Computed values

rutile-type iridium oxide, -1.5% uniaxial strain along [001] | r²SCAN | resistivity times mean free path, ρλ (along c): 16.77 10⁻¹⁶ Ω m² | energy relative to the unstrained cell: 3.848 meV/atom | uniaxial stress, positive in tension: -7.676 GPa